Ti3Pd5 (P4/mmm): theory against experiment

Lattice constant a
- lab: 3.263 Å (tetragonal tP8)
- calculated, PBE: 3.301 Å
- calculated, PBEsol: 3.257 Å
- calculated, r2SCAN: 3.276 Å

Lattice constant c
- lab: 11.436 Å (tetragonal tP8)
- calculated, r2SCAN: 11.45 Å
- calculated, PBEsol: 11.33 Å
- calculated, PBE: 11.52 Å